formula; space group; system; method; remark; result
CrCo2; C2/m; on the lattice of CrRh2; DFT (PBEsol); doubtful; largest spin moment on one atom 2.334 μB
Eu2FeH6; Fm-3m; +0.5% biaxial strain in the (001) plane; DFT (r2SCAN); -; "largest spin moment on one atom 6.801 μB; energy relative to the unstrained cell 0.221 meV/atom; mean in-plane stress, positive in tension 0.659 GPa"